Compound; Symmetry; Case; Functional; Result
Al₃BN₂P₂; P3m1; (112̄0) surface, 8.2 Å film; r2SCAN+D3(BJ)-ATM; ionization potential 5.05 eV
CaCo2SiP; I4mm; (100) surface, 5.7 Å film; PBEsol+DMFT; "largest lasting moment of a d shell in the paramagnet 0.244 μB; largest instantaneous moment of a d shell 1.373 μB; mass enhancement of the quasiparticles 1.397"
Pd₂P; Fm3̄m; (111) surface, 19.6 Å film; HSE06 hybrid DFT; work function 4.35 eV
Fe₂NiAs; I4̄; -; PBEsol+DMFT; "largest lasting moment of a d shell in the paramagnet 1.968 μB; largest instantaneous moment of a d shell 2.430 μB"